DFT results

compound & symmetry & expt. & functional & remark & result \\
\hline
iron tin antimonide (FeSnSb) & Fmmm & - & r2SCAN meta-GGA & - & magnetization M 0.80 μ_B/atom \\
PrGaSi & I41md & - & r2SCAN meta-GGA & - & D$_{calc}$ 6.14 g/cc; energy above the convex hull of competing phases -15 meV per atom; total density of states (TDOS) at E$_F$ 0.15 per eV per atom \\
Yb$_2$Pd$_2$Cd intermetallic & P4/mbm & - & r²SCAN+rVV10 & the magnetic order is undecided & magnetization M 0.11 μ_B/atom \\
cadmium thiogallate (CdGa$_2$S$_4$) & I$\bar{4}$2m & CdGa2S4 (thiogallate, I-4): smallest direct gap 3.25 eV (300 K, forbidden transition, optical) & HSE06 hybrid DFT & - & theoretical direct gap E$_g$^dir 2.87 eV \\